{"compound": "ZB indium phosphide", "system": "In-site Y, charge 0, atom: In with 4 P at 2.55 to 2.56 Å, 4.2 Å from the defect", "method": "r2SCAN ΔSCF", "remark": "such values missed their lab check, which had only other elements; one k-point can split like atoms by about 0.3 eV", "In 3d core-level binding energy shift from the defect-free crystal [eV]": 0.01, "initial-state component of the indium 3d XPS chemical shift, referenced to the defect-free host [eV]": 0.01, "core-hole screening component of the indium 3d XPS chemical shift vs. the defect-free crystal [eV]": 0.00}